Simulation summary

Calculations on Fe7CoN2 in #225 with DFT-r2SCAN yield a field gradient Vzz (Co) of 0.00 ×10²¹ V/m² and a field gradient Vzz (N) of 0.00 ×10²¹ V/m².